Computed values

β-Si3N4(10-10) (4.5 NH2/nm², 4.5 NH/nm²) after F substitution of 4.5 NH2/nm², A = 1.32 nm² per surface cell / HSE06//r2SCAN+rVV10 / valence band maximum of the slab's upper half relative to vacuum -7.05 eV / local LUMO energy in the slab's upper half (vacuum level as zero) -1.41 eV
OH/H-terminated GaN(10-10) (OH on every top Ga, H on every top N) with 2.0 OH nm⁻² exchanged for Br, A = 0.99 nm² per surface cell / HSE06//r2SCAN+rVV10 / valence band maximum of the slab's upper half relative to vacuum -7.58 eV / local LUMO energy in the slab's upper half (vacuum level as zero) -3.74 eV
AlN(0001) with a 3:4 F:top-layer Al ratio, after substitution of 1.0 N nm⁻² by 3 F apiece, A = 1.00 nm² per surface cell / r2SCAN+rVV10 (remark: a rebuilt layer, which a real surface needn't reach; the polar slab has an unscreened field) / valence band maximum of the slab's upper half relative to vacuum -8.80 eV / local LUMO energy in the slab's upper half (vacuum level as zero) -3.82 eV